Computed values

At the HSE06 hybrid DFT level, a hafnium monovacancy (V_Hf) in ferroelectric orthorhombic HfO2 (charge -3, spin 1/2, about C1 symmetry, nucleus: O with 2 Hf at 2.11 to 2.12 Å and 1 O at 2.20 Å, with the most spin) (remark: this charge is never the stable one; the electron may be partly the host's own) shows a principal component of A(¹⁷O) with the smallest absolute value of 75.6 MHz, a ¹⁷O principal hyperfine coupling constant (middle by magnitude) of 77.5 MHz, a largest-magnitude principal value of the ¹⁷O hyperfine tensor of -292 MHz and a core contribution to the ¹⁷O Fermi contact term of 106 MHz.
At the HSE06 hybrid DFT level, a germanium–arsenic defect pair (Ge_Si–As_Si) in alpha-quartz SiO2 (charge 0, spin 1/2, about C1 symmetry, nucleus: O with 2 Si at 1.60 Å, 4.22 Å from the atom with the most spin) (remark: this charge is never the stable one) shows a principal component of A(¹⁷O) with the smallest absolute value of -4.38 MHz, a ¹⁷O principal hyperfine coupling constant (middle by magnitude) of -4.52 MHz, a largest-magnitude principal value of the ¹⁷O hyperfine tensor of -10.5 MHz and a core contribution to the ¹⁷O Fermi contact term of 1.44 MHz.
At the HSE06 hybrid DFT level, a vacancy of O next to a vacancy of Zn in InGaZnO4 [P2/m] (Ga and Zn ordered in rows, charge +1, spin 1/2, on the O site with 2 Ga and 2 Zn at a mean 1.99 Å, about C1 symmetry, nucleus: O with 3 In at 2.21 to 2.22 Å, with the most spin) shows a principal component of A(¹⁷O) with the smallest absolute value of 71.9 MHz, a ¹⁷O principal hyperfine coupling constant (middle by magnitude) of 72.3 MHz, a largest-magnitude principal value of the ¹⁷O hyperfine tensor of -292 MHz and a core contribution to the ¹⁷O Fermi contact term of 105 MHz.
According to HSE06 hybrid DFT, C on O's site next to interstitial H in alpha-Al2O3 [R-3c] (charge 0, spin 1/2, about C1 symmetry, nucleus: O with 4 Al at 1.84 to 2.04 Å, 2.59 Å from the atom with the most spin) has a principal component of A(¹⁷O) with the smallest absolute value of -17.0 MHz, a ¹⁷O principal hyperfine coupling constant (middle by magnitude) of -17.1 MHz, a largest-magnitude principal value of the ¹⁷O hyperfine tensor of -38.0 MHz and a core contribution to the ¹⁷O Fermi contact term of 5.19 MHz.